Computed values

DFT-r2SCAN predicts that BeCu2SiTe4 (space group I-42m) has a total magnetic moment per atom of 0.0 μ_B/atom.